Calculated properties

Formula  Symmetry  System  Functional  Remark  Result
C-type yttrium(III) oxide  -  (Hf_Y–V_O) defect complex, charge 0, spin 1/2, on the Y site with 6 O at a mean 2.28 Å, about C1 symmetry, nucleus: O with 4 Y at 2.22 to 2.29 Å, 4.28 Å from the atom with the most spin  PBEsol on HSE06 geometries  -  ¹⁷O Fermi contact term -10.9 MHz; anisotropic ¹⁷O hyperfine coupling constant b (A∥ = a + 2b) -2.47 MHz; oxygen-17 quadrupole coupling constant (QCC) -0.74 MHz; Voronoi spin population of the atom 0.048 electrons
Si–Si bond oxidation by H2O2 in the presence of HCl in water (SiH(OH)2-SiH3 cluster model of Si)  -  3 further explicit waters, etchant at 1 mol/L, its parts already together, multistep oxidation  LC-ωPBE-D3(BJ)/SMD//B3LYP-D4  this method missed its lab check  activation free energy at 25 °C (largest rise from the reactants or any earlier minimum) 111.7 kJ/mol; lg(k/s⁻¹) per bond from Eyring theory at 25 °C and c(preassociated etchant) = 1 mol/L -6.8
surface reaction CoH(PF3)3_ads → CoH(PF3)2_ads + PF3_ads over Co(0001)  -  -  harmonic transition-state theory on RPBE//rev-vdW-DF2  -  log10(k1/s⁻¹), forward step, T = 200 °C 5.7; log10(k1/s⁻¹), forward step, T = 300 °C 6.9; log10(k1/s⁻¹), forward step, T = 400 °C 7.7; log10 of the site-normalized backward rate constant in s⁻¹ at unit coverages, 300 °C 4.7
gaseous AlH(CF3)  -  name: hydrido(trifluoromethyl)aluminium  G0W0@ωB97X-D3(BJ)//ωB97X-D3(BJ)  not checked against measurements  binding energy of occupied level 7, counted from the highest, with levels of like energy grouped 15.4 eV; binding energy of occupied level 8, counted from the highest, with levels of like energy grouped 16.5 eV; binding energy of occupied level 9, counted from the highest, with levels of like energy grouped 19.1 eV; binding energy of occupied level 10, counted from the highest, with levels of like energy grouped 19.6 eV; binding energy of occupied level 11, counted from the highest, with levels of like energy grouped 23.0 eV; binding energy of occupied level 12, counted from the highest, with levels of like energy grouped 37.6 eV
initially bare Ta(110), after adsorbing 13.0 Cl per nm²  -  0.92 nm² cell  r²SCAN+rVV10  from a provisional projection  mean ICOHP of the intact Ta–Ta back bonds before modification, for surface Ta bonded to 3 Cl of the added atoms -2.38 eV; mean ICOHP of the intact Ta–Ta back bonds after modification, for surface Ta bonded to 3 added Cl -2.07 eV
Si(100)-(2×1):H with one H on each dimer atom  -  etch step I(g) → I (on its neighbour Si and a further Si), with the surface's Si-Si parted (the first reaction of I• near the Si-Si back bond of (*Si)2(*SiH)SiI), 1.18 nm² cell  r²SCAN+rVV10  the saddle may be that of another motion; without the halogen atom's spin-orbit coupling  ZPVE correction to the saddle-point energy relative to isolated reactants -0.01 eV
amorphous In-Ga-O with In:Ga = 2:1  -  In atom (neighbours O at 2.11, 2.11, 2.15, 2.21 and 2.55 Å; H at 1.79 Å; nearest metal Ga at 3.10 Å; 1.79 Å from the defect) at interstitial H (charge -1; as H on metal; nearest metals In at 1.8 Å, In at 1.8 Å, Ga at 3.0 Å, Ga at 3.1 Å and In at 3.3 Å)  HSE06 on r²SCAN geometries  such values missed their lab check, which had only other elements; a learned potential made the glass; usually not the lowest form at this charge  ¹¹⁵In quadrupolar coupling constant C_Q 307 MHz; electric-field-gradient (EFG) asymmetry η 0.59
amorphous InGaZnO_x (In/Ga/Zn molar ratio 2/1/1)  -  Zn atom (bonded to 5 O and 1 H; to 5 O without the defect; 2.12 Å from the defect) at an O vacancy with one H 2.1 Å away (charge -1; as H on metal; the missing O was bonded to 2 Ga and 1 Zn; the metals nearest to the vacant site are Ga at 1.6 Å, Zn at 1.9 Å, Ga at 1.9 Å, Ga at 2.7 Å and Zn at 3.4 Å)  LAK on r²SCAN geometries  such values missed their lab check; a learned potential made the glass; it may ionize in a larger cell; metals trap two of the electrons, and in HSE06 such forms are almost never as stable as charge +1  C_Q(⁶⁷Zn) 14.9 MHz
titanium disilicide  Cmcm, #63  C49 structure, axes a < c < b, in shear on (001) along [100], other stresses relaxed  r2SCAN  -  volume strain εV under 1.4% applied shear strain 0.0 %; volume strain εV under 3.5% applied shear strain 0.2 %; volume strain εV under 7% applied shear strain 0.7 %; volume strain εV under 10.5% applied shear strain 1.5 %; volume strain εV under 14% applied shear strain 2.7 %
a bilayer of HfSSe (S-Hf-Se from the bottom) on HfSe2 in AbC AbC stacking  -  sites lettered from the bottom, anions in capitals, strained to a common lattice  optB86b-vdW  not checked against measurements; sensitive to the choice of valence shells  distance from the top atomic plane of the lower layer to the bottom atomic plane of the upper layer 2.996 Å
the reaction cyclo[C(CH3)CCCHCH(O)]* + O* → cyclo[C(CH2)CCCHCH(O)]* + OH* on Ir(100)  -  -  RPBE//rev-vdW-DF2  -  Ea relative to separately adsorbed reactants 1.10 eV
gaseous Al(acac)3  -  name: tris(acetylacetonato)aluminium  binary-encounter-Bethe (BEB) theory on G0W0 levels//ωB97X-D3(BJ)  this method missed its lab check  peak electron-impact total ionization cross section (TICS) 51.5 Å²
aqueous F⁻-assisted H2O2 oxidation of the Si-Si bond of Si(SiH3)3-SiH3, a cluster model for silicon  -  3 further explicit waters, etchant at 1 mol/L, its parts already together, multistep oxidation  r²SCAN-D4/SMD//B3LYP-D4  this method missed its lab check  activation free energy at 25 °C (largest rise from the reactants or any earlier minimum) 69.4 kJ/mol; lg(k/s⁻¹) per bond from Eyring theory at 25 °C and c(preassociated etchant) = 1 mol/L 0.6
gaseous SiMe3(hfac)  -  name: (hexafluoroacetylacetonato)trimethylsilane  G0W0@ωB97X-D3(BJ)//ωB97X-D3(BJ)  -  binding energy of occupied level 1, counted from the highest, with levels of like energy grouped 10.4 eV; binding energy of occupied level 2, counted from the highest, with levels of like energy grouped 10.8 eV; binding energy of occupied level 3, counted from the highest, with levels of like energy grouped 11.1 eV; binding energy of occupied level 4, counted from the highest, with levels of like energy grouped 11.5 eV; binding energy of occupied level 5, counted from the highest, with levels of like energy grouped 12.7 eV; binding energy of occupied level 6, counted from the highest, with levels of like energy grouped 14.0 eV
gas-phase dissociation Pt(OH)(Me-amd)⁺ → Pt(OH)⁺ + Me-amd  -  Me-amd: N,N'-dimethylacetamidinato  ωB97M-V//ωB97X-D3(BJ)  not checked against measurements  dissociation energy at 0 K 5.41 eV
gas-phase oxidative addition Rh(EtCp)(CO) + CH4 → RhH(EtCp)(CH3)(CO)  -  -  transition-state theory with Eckart tunneling on r²SCAN-D4//ωB97X-D3(BJ)  the same calculation in ωB97M-V missed its lab check on rates; overstated, as the saddle lies below the reactants; may be far slower at low pressure  log10 rate constant (cm3 molecule-1 s-1, 100 °C, high-P limit) -9.3; log10 rate constant (cm3 molecule-1 s-1, 200 °C, high-P limit) -9.5; log10 rate constant (cm3 molecule-1 s-1, 300 °C, high-P limit) -9.9; log10 rate constant (cm3 molecule-1 s-1, 400 °C, high-P limit) -10.3